Simulation summary

La3RuPd [P-1]
functional: r2SCAN meta-GGA
E_f: -0.48 eV per atom